{"compound": "Ga2Al3As5", "space_group": "R3m, rhombohedral", "system": "in the In2Al3As5 lattice", "method": "PBE", "remark": "doubtful: the gap is so narrow that the bands may be inverted", "harmonic average of the effective mass of holes over crystal directions [m_0]": 0.053}
{"compound": "Cd5S4Se", "space_group": "R3m, rhombohedral", "system": "+1.6% (10-10) biaxial strain", "method": "PBE+D3", "harmonic average of the effective mass of holes over crystal directions [m_0]": 0.315}
{"compound": "MgBiVO5", "space_group": "P2_1/c, monoclinic", "system": "+1.6% (001) biaxial strain", "method": "PBEsol", "remark": "doubtful", "harmonic average of the effective mass of holes over crystal directions [m_0]": 2.131}
{"compound": "InAlN2", "space_group": "P3m1, trigonal", "system": "ε_[1-100] = +0.75%, uniaxial", "method": "GLLB-SC", "harmonic average of the effective mass of holes over crystal directions [m_0]": 0.592}
{"compound": "Pb2TiSnO6", "space_group": "Pmm2", "system": "+1% uniaxial strain along [100]", "method": "PBE", "harmonic average of the effective mass of holes over crystal directions [m_0]": 0.622, "strain-induced change in total energy [meV/atom]": 0.474, "σ_uniaxial (tensile > 0) [GPa]": 1.177}
{"compound": "rutile HfO2", "method": "LDA", "harmonic average of the effective mass of holes over crystal directions [m_0]": 1.892}
{"compound": "MgZn7O8", "space_group": "Cm, monoclinic", "system": "ε = +3% along [100], all other strain components zero", "method": "PBE+D3(BJ)", "harmonic average of the effective mass of holes over crystal directions [m_0]": 0.577, "strain-induced change in total energy [meV/atom]": 6.646, "σ_uniaxial (tensile > 0) [GPa]": 5.631}
{"compound": "akimotoite (MgSiO3)", "space_group": "R-3, rhombohedral", "method": "LDA", "remark": "doubtful", "harmonic average of the effective mass of holes over crystal directions [m_0]": 2.206}
{"compound": "Pb8S3Se3Te2", "space_group": "Pm, monoclinic", "method": "revTPSS", "remark": "doubtful", "harmonic average of the effective mass of holes over crystal directions [m_0]": 0.258}
{"compound": "Ba2SrZr3O9", "space_group": "Amm2, orthorhombic", "method": "vdW-DF-cx", "remark": "doubtful", "harmonic average of the effective mass of holes over crystal directions [m_0]": 1.244}
{"compound": "Zn2SeTe", "space_group": "P3m1, trigonal", "method": "PBEsol", "harmonic average of the effective mass of holes over crystal directions [m_0]": 0.203}
{"compound": "SnGeBi2Te5", "space_group": "R3m, rhombohedral", "method": "AM05", "remark": "doubtful: the gap is so narrow that the bands may be inverted", "harmonic average of the effective mass of holes over crystal directions [m_0]": 0.280}